Calculated properties

## CoTa3(PO4)6 in P1, no. 1
hybrid DFT (HSE06) results
maximum absolute local magnetic moment on Co (atomic-sphere integration): 3.21 μ_B

## MnVF4 (manganese vanadium fluoride) in P21/c, no. 14
r²SCAN+U results
single-crystal elastic constant C11: 130 GPa
single-crystal elastic constant C12: 88.5 GPa
single-crystal elastic constant C13: 83.7 GPa
single-crystal elastic constant C22: 110 GPa
single-crystal elastic constant C23: 84.6 GPa
single-crystal elastic constant C33: 156 GPa

## FrNaFe2Cl8 (francium sodium iron chloride) in C2/m, no. 12
hybrid DFT (HSE06) results
maximum absolute local magnetic moment on Fe (atomic-sphere integration): 3.94 μ_B
maximum absolute local magnetic moment on Cl (atomic-sphere integration): 0.15 μ_B

## K2YbHgF6 (potassium ytterbium mercury fluoride) in C2, no. 5
DFT (r2SCAN) results
formation enthalpy: -2.98 eV per atom

## Ag2NiTi2Se6 (silver nickel titanium selenide) in P-31m, no. 162
DFT (r2SCAN) results
mean Bader atomic volume of silver: 19.0 Å3
mean Bader atomic volume of nickel: 11.2 Å3
mean Bader atomic volume of titanium: 9.8 Å3
mean Bader atomic volume of selenium: 26.9 Å3

## Ba2AgCuSe2F2 in P-4m2, no. 115
DFT (r2SCAN) results
electronic band gap at the r2SCAN level without SOC: 1.73 eV

## ZnBeTe2 (zinc beryllium telluride) in Pmn21, no. 31
r²SCAN+SOC results
spin-orbit splitting energy Δ0 of the valence band: 0.87 eV
spin-splitting energy ΔE (VB): 2 meV
k-linear spin-splitting coefficient of the valence band: 0.26 eV Å
conduction-electron spin splitting: 0.00 meV
conduction-band spin-splitting coefficient α: 0.08 eV Å

## intermetallic HfTa2Ru3 in Cmmm, no. 65
DFT (r2SCAN) results
intraband plasma frequency: 4.93 eV
vF,rms: 4.35 ×10⁵ m/s
figure of merit ρ0λ: 9.84 ×10⁻¹⁶ Ω m²
plasma frequency along the direction where it is lowest: 4.17 eV
ωp,max: 5.27 eV
resistivity–mean free path product along the best axis: 8.48 ×10⁻¹⁶ Ω m²

## intermetallic CeAu2Cd in Fm-3m, no. 225
DFT (r2SCAN) results
electron occupation of the 5d subshell per cerium atom: 2.6
band center ε_5d − EF of occupied Ce states: -2.81 eV
electron occupation of the 4f subshell per cerium atom: 1.2
band center ε_4f − EF of occupied Ce states: -0.41 eV
electron occupation of the 5d subshell per gold atom: 9.6
band center ε_5d − EF of occupied Au states: -4.66 eV

## Ca2Hf3O8 (calcium hafnium oxide) in C2/m, no. 12
DFT (r2SCAN) results
single-crystal elastic constant C11: 179 GPa
single-crystal elastic constant C12: 63.1 GPa
single-crystal elastic constant C13: 83.2 GPa
single-crystal elastic constant C22: 266 GPa
single-crystal elastic constant C23: 108 GPa
single-crystal elastic constant C33: 217 GPa

## Ni3Zn3Ge in R-3m
DFT (r2SCAN) results
Ni 3d PDOS at EF (states/eV/Ni atom): 0.52
Zn 3d PDOS at EF (states/eV/Zn atom): 0.009
Ge 4s PDOS at EF (states/eV/Ge atom): 0.060
Ge 4p PDOS at EF (states/eV/Ge atom): 0.44

## Ac2NI2Cl in Ibam, no. 72
r²SCAN+rVV10 results
c-axis hole effective mass: 0.90 mₑ
hole effective mass along [010]: 1.3 mₑ
hole effective mass along a: 4.5 mₑ

## YPd9Zn2 in P4/mmm
DFT (r2SCAN) results
average Bader charge of Y: 1.74 e
average Bader charge of Pd: -0.32 e
average Bader charge of Zn: 0.57 e

## intermetallic La2NiCu3 in Pmm2, no. 25
DFT (r2SCAN) results
400–700 nm absorption cross section per volume of a sphere in water in the small-particle limit: 19 μm²/μm³
700–1350 nm absorption cross section per volume of a sphere in water in the small-particle limit: 5.0 μm²/μm³

## TlNdP4O12 in P21/c
DFT (r2SCAN) results
electron DOS mass mde: 3.6 mₑ
Nc at room temperature: 1.7e+20 cm^-3
energy separation to the next conduction band: 0.00 eV
hole effective mass mh*: 11 mₑ
hole DOS mass mdh: 11 mₑ
effective valence band density of states (300 K): 9.5e+20 cm^-3

## Zr2Ni2Sn in Cmmm
DFT (r2SCAN) results
interband part of Im ε(ω) at a photon energy of 3 eV: 18
interband part of Im ε(ω) at a photon energy of 5 eV: 10